Calculated properties

Compound & Symmetry & Case & Functional & Remark & Result \\
\hline
gas-phase dissociative electron attachment e⁻ + YEt2(NH2) → YEt2 + NH2⁻ & - & - & CCSD(T)//ωB97X-D3(BJ) & not checked against measurements & thermodynamic energy threshold E$_{thr}$ at 0 K 3.60 eV \\
Na-substituted CdTe (F-43m, 1.56% Na occupancy on the Cd site, 2.3×10²⁰ cm⁻³) & - & periodic array of neutral dopants, at the undoped r2SCAN+rVV10 lattice, no spin-orbit coupling & TASK on r2SCAN geometries & not checked against measurements & theoretical host bandgap before doping 1.981 eV \\
4H-SiC & P63mc & Si on C's site next to interstitial O, 4H polytype, charge -2, on the C site with 4 Si at 1.88 to 1.90 Å, atom: C with 4 Si at 1.80 to 1.95 Å and 1 O at 2.33 Å, 2.3 Å from the defect & PBEsol ΔSCF on r2SCAN geometries & such values missed their lab check & C 1s BE shift referenced to the same crystallographic site in the pristine host -1.43 eV; C 1s core-level shift with respect to the site-averaged pristine bulk value -1.41 eV \\
a-In–Ga–Zn–O with cation ratio In:Ga:Zn = 3:1:1 & - & Ga atom (with a share of the trapped electrons; neighbours O at 1.84, 1.87 and 1.88 Å; nearest metal In at 2.60 Å; 2.95 Å from the defect) at an O vacancy holding one H (charge -1; as H on metal; the missing O was bonded to 3 In and 1 Zn; nearest metals In at 2.0 Å, Zn at 2.2 Å, In at 2.3 Å, In at 2.3 Å and Ga at 3.0 Å) & LAK ΔSCF on r2SCAN geometries & not checked against measurements; a learned potential made the glass; it may ionize in a larger cell; metals trap two of the electrons, and in HSE06 such forms are almost never as stable as charge +1; includes a lasting rearrangement of the glass; without the cell's charged background, about 0.2 eV higher per unit of positive charge & gallium 2p core-level binding energy minus its mean value in the film without defects -0.96 eV \\
zincite (ZnO) & - & Zn-site Rh (RhZn), charge 0, spin 3/2, about C3v symmetry, nucleus: Zn with 4 O at 1.96 to 1.98 Å, 3.27 Å from the atom with the most spin, mean of 6 alike & r2SCAN on HSE06 geometries & - & ⁶⁷Zn quadrupolar coupling constant C$_{Q}$ -2.74 MHz; spin-up minus spin-down electron count in the atom's Voronoi cell 0.007 electrons \\
PtAl & P213 & free-standing 0.73 nm thick (100) film, 6 atomic layers, both faces Al/Pt-terminated and cut 0.92 Å above the next Al/Pt layer, with 4.2 H atoms/nm² adsorbed in an ordered layer on the top face & r²SCAN & - & N(E$_{F}$) per atom of the conductor 0.269 states/(eV atom) \\
amorphous In-Zn oxide (In:Zn = 2:1) & - & O atom (bonded to 4 In; to 3 In without the defect; 2.64 Å from the defect) at an O vacancy (charge +2; the missing O was bonded to 3 In; nearest metals In at 2.3 Å, In at 2.3 Å, In at 2.4 Å, Zn at 3.1 Å and In at 3.6 Å) & HSE06 on r2SCAN geometries & such values missed their lab check; a learned potential made the glass & ¹⁷O QCC (C_Q) 3.21 MHz \\
vacant O site near the junction of SiO$_{2}$ with the (110) surface of Si & - & 3.4 Å into the amorphous SiO2 from interface 2, at a site bonded to 2 Si & TASK & one site in one model; one charge is only metastable; the carrier is trapped on other atoms nearby; its rebonding leaves an atom further out short of a bond; the same calculation in HSE06 missed its lab check & trap energy E$_{T}$ − E$_{V}$ for the +1/0 transition, referenced to the Si valence band -1.46 eV \\
diamond cubic Si & Fd$\bar{3}$m, #227 & Te-Al pair (TeSi–AlSi), charge 0, spin 1/2, about C3v symmetry, nucleus: Si with 4 Si at 2.35 to 2.36 Å, 5.77 Å from the atom with the most spin, mean of 3 alike & DD-PBE0 on HSE06 geometries & the cell is far too small for this state & spin-up minus spin-down electron count in the atom's Voronoi cell 0.004 electrons \\
Si etch reaction in which OH⁻(aq) accompanied by N(CH$_{3}$)$_{4}$⁺(aq) cleaves the Si-Si bond of the model cluster SiH(SiH$_{3}$)F-SiH$_{3}$ & - & 3 further explicit waters, etchant at 1 mol/L, its parts already together, associative path & PBE0-D3(BJ)/SMD//B3LYP-D4 & this method missed its lab check & ΔG of the reactant complex vs. separated reactants (25 °C) 30.5 kJ mol⁻¹; G(adduct intermediate) − G(separated reactants) at 25 °C -17.5 kJ mol⁻¹; ΔG‡ measured from the separated reactants at 25 °C (TS2: Si–Si scission and H transfer) 13.3 kJ mol⁻¹; ΔG$_{PC}$ relative to isolated reactants (T = 25 °C) -98.8 kJ mol⁻¹ \\
GaAl3P4 & P-43m & interstitial Mo, an ordered alloy & r²SCAN & the spin is unsure; a lower state may be missing & Mo local moment for q = +1 (PAW sphere) 0.70 μ_B \\
β-Si$_{3}$N$_{4}$ & P6$_{3}$/m, #176 & Si-site Nb (NbSi), charge -1, spin 1, about Cs symmetry, nucleus: Si with 4 N at 1.69 to 1.75 Å, 3.34 Å from the atom with the most spin, mean of 2 alike & r2SCAN on HSE06 geometries & the isotropic part lacks core polarization & isotropic ²⁹Si hyperfine parameter A$_{iso}$ -20.1 MHz; axial component b of the ²⁹Si hyperfine tensor (A∥ = a + 2b) -0.79 MHz \\
NiSi & Pnma & As-C pair (As on Si's site and C off-centre on a vacant Ni site), MnP type structure, 96-site supercell, 3.09 Å apart, on lattice sites 2.39 Å apart, sharing no host neighbours, C beside 4 Si and 1 Ni & PBEsol on rescaled r2SCAN geometries & not checked against measurements; may include binding to the vacancy beside C; the interaction reaches far, so further shells and periodic images may matter & E$_{b}$ (positive if bound) 0.254 eV \\
monoclinic ZrO$_{2}$ & - & Si-C pair (SiZr–CO), charge +3, at a 3-fold site of O, C1 symmetry, local vibrational mode: the 2nd highest of 3, mainly a stretch of O-C & HSE06 at r2SCAN's lattice & its lab check passed, but had no case like this & harmonic frequency 1129 cm^-1 \\
CH$_{3}$CH(CH$_{3}$)NH$_{2}$ on the Al/Cu-terminated (101) facet of the θ phase of CuAl$_{2}$ & - & - & r2SCAN+rVV10//rev-vdW-DF2 & the same calculation in rev-vdW-DF2 missed its lab check on binding energies & G$_{ads}$ (harmonic), 10 Pa, 200 °C -0.06 eV; G$_{ads}$ (harmonic), 10 Pa, 300 °C 0.19 eV; G$_{ads}$ (harmonic), 10 Pa, 400 °C 0.44 eV \\
hydroxylated m-HfO$_{2}$($\bar{1}$11) slab with 2.3 singly coordinated and 2.3 bridge-bonded OH groups per nm² of surface & - & Cl atom (in Cl3HMoO; bonded to Mo, and to Hf of the surface; one of 2 alike) of the adsorbed product of the step O-MoCl4* + H2O → O-MoCl3(OH)* + HCl (earlier: MoCl5 binds at O-H and loses Cl as HCl), coverage 0.76 per nm² & r2SCAN+rVV10 & the product may have lower forms & Cl-Mo bond distance 2.51 angstrom; chlorine–hafnium bond distance to the surface 2.77 angstrom; vertical distance above the highest heavy atom of the adsorbate-free surface 0.5 angstrom \\
wurtzite-phase AlN(0001) film with top and bottom MoSi$_{2}$(110) electrodes shorted together & - & 8 cation planes thick, tetragonal MoSi2 strained to fit the film, abrupt single-domain model, polarized from bottom to top, with one N vacancy in the outermost layer at the top interface, one per 75 Å², neutral cell, planes counted from the interface that the polarization points away from & r2SCAN+rVV10 & not checked against measurements; an electrode reconstructed & mean Bader charge per cation in cation plane 1 2.39 e; mean Bader charge per cation in cation plane 2 2.40 e; mean Bader charge per cation in cation plane 3 2.40 e; mean Bader charge per cation in cation plane 4 2.40 e; mean Bader charge per cation in cation plane 5 2.40 e; mean Bader charge per cation in cation plane 6 2.40 e \\
a bilayer of WSiGeN4 (N-Ge-N-W-N-Si-N from the bottom) on WSiGeN4 (N-Si-N-W-N-Ge-N from the bottom) sliding from AbBcBbA BcCaCcB to AbBcBbA CaAbAaC stacking & - & sites lettered from the bottom, anions in capitals & LDA & not checked against measurements; the LDA lacks long-range dispersion & E$_{b}$ 10.08 meV Å⁻² \\
ZnSnO$_{3}$ glass & - & reaction Zn-O + HCl → Zn-Cl + H-O of one molecule with one Zn-O bond, at one 2.01 Å bond picked for a low transition state, with the attacked Zn bonded to 4 O, and the leaving O to 2 Sn and 1 Zn at angles of 98° and 132° to the bond, in the product & r2SCAN+rVV10 & a learned potential made the glass; other bonds change too; the molecule falls apart with no barrier & attacked-Zn Bader charge 1.32 e; Bader charge on the leaving O atom -1.30 e; AIM charge on the chlorine atom from the reactant molecule -0.66 e; net Bader charge on the transferring H 0.61 e \\
TiSi$_{2}$(131) surface step CH$_{3}$CH$_{2}$CH$_{2}$C(ad) → CH$_{3}$CH$_{2}$CHC(ad) + H(ad) (Strukturbericht C54, Si/Ti-terminated, cell edges a < b < c) & - & - & r2SCAN+rVV10//rev-vdW-DF2 & not checked against measurements & reaction energy relative to isolated adsorbed species, without coadsorbate interactions 0.26 eV \\
hydrogenated amorphous silicon carbide (SiC:H) with 42% H (modelled as Si40C44H60) & - & reaction Si-CH3 + CH3OH → Si-OCH3 + CH4 of one molecule with one Si-CH3 bond, at one 1.88 Å bond picked as typical, with the attacked Si bonded to 4 C, and the leaving C to 3 H and 1 Si at angles of 106°, 108° and 120° to the bond & r2SCAN+rVV10 & this method missed its lab check on reaction energies; the glass is a bond-switching model & Gibbs energy of reaction Δ$_{r}$G (25 °C, by-product as a free gas, all partial pressures 1 bar) -1.23 eV; Gibbs energy of reaction Δ$_{r}$G (400 °C, by-product as a free gas, all partial pressures 1 bar) -1.11 eV; Gibbs energy of reaction Δ$_{r}$G (900 °C, by-product as a free gas, all partial pressures 1 bar) -0.94 eV \\
bare ZnS(110) of the F4̄3m zinc-blende polymorph & - & etch step CH3F(g) → CH3 (on 1 S) + F (on 1 Zn) (CH3F breaking its C-F bond), 1.22 nm² cell & transition-state theory on rev-vdW-DF2//r2SCAN+rVV10 & not checked against measurements & log10 r (r in s⁻¹ per free site) from the gas phase at 1 Torr, 25 °C -10.6; log10 r (r in s⁻¹ per free site) from the gas phase at 1 Torr, 250 °C -5.3; log10 r (r in s⁻¹ per free site) from the gas phase at 1 Torr, 600 °C -2.3; lg(k/s⁻¹) at 25 °C, reactant already adsorbed -6.1; lg(k/s⁻¹) at 250 °C, reactant already adsorbed 1.4; lg(k/s⁻¹) at 600 °C, reactant already adsorbed 5.4 \\
a-In–Ga–Zn–O with cation ratio In:Ga:Zn = 2:3:1 & - & Ga atom (bonded to 4 O at 1.79 to 1.88 Å), defect-free, quenched sample 7 & r2SCAN with semicore states & such values missed their lab check; a learned potential made the glass & quadrupole interaction constant C_Q of the ⁷¹Ga nucleus -18.6 MHz \\
zinc-blende GaAs & F$\bar{4}$3m, #216 & vacancy-Te pair (VGa–TeAs), in its lowest form at each charge & DD-r2SCAN & - & relaxation volume ΔV$_{rel}$ of the -1 charge state, Fermi energy at the valence band edge -3.1 Å³; relaxation volume for q = -1, E$_{F}$ at the CBM -21.3 Å³; minimum dE_f/dε over defect orientations for biaxial tensile strain in the (001) plane, q = -1, E$_{F}$ at the VBM 7 meV/%; largest (most positive) strain derivative of the formation energy among defect orientations, (001) biaxial tension, charge state -1, Fermi level at the valence band maximum 21 meV/%; minimum ∂E$_{form}$/∂ε over orientations, uniaxial tension along [110] with lateral relaxation, charge state -1, Fermi level at E$_{v}$ -18 meV/%; max. dE_f/dε over orientations (uniaxial stress ∥ [110], tensile ε > 0, q = -1, E$_{F}$ = E$_{VBM}$) 26 meV/% \\